* Sc4AgAl3 (Pmmm): HSE06 min. optical phonon freq. at Γ (imag. as negative) 21.81 cm^-1
* TiRh3 (R-3m): vdW-DF-C09 calculated band gap 0.00 eV [lab value: TiRh3 (Pm-3m): band gap = 0 eV (a metal, no gap)]